According to vdW-DF2, AlRuMg2 (space group P63/mmc, hexagonal) has a ΔEf of -0.34 eV per atom.
At the WC level, YLaSe4 (space group C2/m, monoclinic) (remark: doubtful: it includes the strain energy of another functional's geometry) shows an alloy formation enthalpy from the C2/m parent compounds LaSe2 and YSe2 of 19.05 meV per atom.
At the PET-OMAD-S (machine-learned potential) level, CsRbV2N4 (space group F-43m) shows a volume per atom of 17.6 Å³ per atom.
According to GGA-PBEsol, AlNaPH (space group P63mc, hexagonal) (external pressure of 10 GPa) has a minimum optical phonon frequency ω_min at the Γ point (imaginary modes negative) of 118.2 1/cm, an average electronic part of the relative permittivity of 6.494, an isotropically averaged refractive index n(λ → ∞) of 2.548 and an optical anisotropy Δn (ne − no) of -0.336.
According to LDA, Al6CuAuBa2 (space group R-3m, rhombohedral) has a DOS within ~0.2 eV of EF of 0.354 states/eV per atom.
At the GGA-PBEsol level, Mn3HgS3Te (space group Pmm2) (remark: not the ground state) shows a minimum optical phonon frequency ω_min at the Γ point (imaginary modes negative) of 25.48 1/cm.
At the TM level, ZnPd2Mg6 (space group P-3m1, trigonal) shows a volume per atom of 17.4 Å³ per atom.
According to PET-MAD-S 1.6 (machine-learned potential), ZnCdBe2Se2S2 (space group C2, monoclinic) has a minimum optical phonon frequency ω_min at the Γ point (imaginary modes negative) of 93.27 1/cm.
At the GGA-PBEsol level, InGa3As3Sb (space group Pm) shows a shear modulus (VRH average) of 31.97 GPa, an isotropic Young's modulus in the Voigt–Reuss–Hill (VRH) scheme of 81.24 GPa, a Hill-averaged Poisson ratio of 0.271, a calculated Vickers hardness (empirical relation) of 4.828 GPa, a polycrystalline longitudinal sound velocity of 4.318 km s⁻¹ and a vt (polycrystal) of 2.421 km s⁻¹.
At the HISS level, Pb3HgS3Se (space group R3m, rhombohedral) shows a volume per atom of 25.4 Å³ per atom.
According to GGA-PBEsol, Al6CuPt (space group P4/mmm, tetragonal) has a volume per atom of 14.8 Å³ per atom.
According to HSE, HfCuYS4 (space group Imma, orthorhombic) (lattice parameters set to ScCuHfS4 values) has a calculated lowest direct bandgap of 0.753 eV.